{"formula": "zinc-blende InP", "sg": "F-43m", "case": "+1.2% shear strain between [110] and [001]", "xc": "WC", "strain-induced change in total energy [meV/atom]": 0.492, "shear stress τ [GPa]": 0.515}